| Compound | Space group | Case | Theory | Cubic anharmonic force as a percentage of the harmonic force at classical thermal displacements | Percentage share of four-phonon interactions in the scattering of heat-conducting phonons | 100 × κ$_{C}$/(κ$_{P}$ + κ$_{C}$) |
|---|---|---|---|---|---|---|
| HfH$_{2}$Te | R3m | temp. 300 K | r2SCAN | 15 | 9 | 2 |
| LaHICl | P6$_{3}$mc | temp. 300 K | r²SCAN+rVV10 | 20 | 7 | 1 |
| Ag$_{2}$FeAlO$_{4}$ | P$\bar{3}$m1 | temp. 600 K | r²SCAN+U | 22 | 19 | 4 |
| tephroite (dimanganese silicate) | - | temp. 600 K | r²SCAN+U | 20 | 16 | 30 |
| Ti$_{5}$Sn$_{3}$ | P6$_{3}$/mcm | temp. 300 K | r2SCAN | 14 | 7 | 4 |
| MnGaAlO$_{4}$ | Cmcm | temp. 300 K | r²SCAN+U | 16 | 6 | 2 |
| CdIn4As4S | R3m | at 300 K | r²SCAN+rVV10 | 19 | 28 | 1 |
| PtAlCrO$_{6}$ | P4$_{2}$nm | temp. 300 K | r2SCAN | 12 | 2 | 1 |
| CuNiF$_{4}$ | P2$_{1}$/c | temp. 600 K | r²SCAN+U | 28 | 17 | 22 |
| BaSi(BO$_{3}$)$_{2}$ | R$\bar{3}$ | temp. 300 K | r2SCAN | 12 | 9 | 4 |
| D03 Ta$_{3}$W | - | temp. 600 K | r2SCAN | 13 | 23 | 1 |
| Rb$_{2}$Al$_{2}$Sb$_{2}$O$_{7}$ | P$\bar{3}$m1 | temp. 600 K | r2SCAN | 25 | 26 | 22 |